Simulation summary

At the r2SCAN meta-GGA level, SrRuSi (No. 129) shows a heat of formation of -0.65 eV per atom.

According to r2SCAN meta-GGA, YMgRh (No. 189) has a heat of formation of -0.66 eV per atom.

At the r2SCAN meta-GGA level, Y6Mg23Bi (No. 225) shows a heat of formation of -0.15 eV per atom.

At the r2SCAN meta-GGA level, Cr3Co13 (No. 38) shows a heat of formation of 0.13 eV per atom.

At the r2SCAN meta-GGA level, Ti4ZnGeN2 (No. 187) shows a heat of formation of -1.22 eV per atom.

At the r2SCAN+rVV10 level, C18H14Cl4N2O6 (P-1) shows a heat of formation of -0.35 eV per atom.

At the r2SCAN meta-GGA level, Ti2PdZn3 (No. 65) shows a heat of formation of -0.34 eV per atom.

At the r2SCAN meta-GGA level, LiSnF5 (No. 15) shows a heat of formation of -2.85 eV per atom.

According to r2SCAN meta-GGA, Sr2Au4In3Bi (P-4m2) has a heat of formation of -0.57 eV per atom.

According to r2SCAN meta-GGA, KC3O4N5 (P21/c) has a heat of formation of -0.10 eV per atom.

According to r2SCAN+rVV10, AgRhCl4 (No. 12) has a heat of formation of -0.81 eV per atom.

At the r2SCAN+rVV10 level, C9H18N2O3S (No. 4) shows a heat of formation of -0.31 eV per atom.